Within DFT (PBEsol), Li substituting for Au (next to 2 Ni and 6 Sn) in Ni2Au3CuSn6 (space group P-31m) (1 in 9) is found to have a density of states within about 0.4 eV of the Fermi level of 0.396 states/eV per atom.
Within HISS, neutral Ti_Pd in Pd3Pt3Ti2 (space group P6_3/mmc, no. 194) (periodic cell with 48 atoms) is found to have a density of states within about 0.4 eV of the Fermi level of 0.220 states/eV per atom.
Within HSEsol, Ir_Pd in 1T-PdTe2 (16.7% Ir-doped) is found to have a density of states within about 0.4 eV of the Fermi level of 0.310 states/eV per atom.
Within r2SCAN meta-GGA, AlInScY (space group P4mm, no. 99) is found to have a density of states within about 0.4 eV of the Fermi level of 0.561 states/eV per atom.